At the HSE06 level, a tetragonal SrRuGa(101) slab (space group P4/nmm, #129) (7.5 Å thick film) shows a theoretical band gap of 0.00 eV.
At the N12 level, Ba4MgIn (space group P4/mmm) shows an electronic DOS in a window of about ±0.4 eV centered on the Fermi energy of 1.046 states/eV per atom.
At the HSE06 level, hexagonal Rb<sub>2</sub>Mo<sub>3</sub>As<sub>3</sub> (space group P-6m2, #187) shows an electronic DOS in a window of about ±0.4 eV centered on the Fermi energy of 0.305 states/eV per atom.
At the PBEsol level, the (010) surface of Bi3AsTe3 (space group P21/m) (8.6 Å film) shows a surface energy of 0.31 J/m².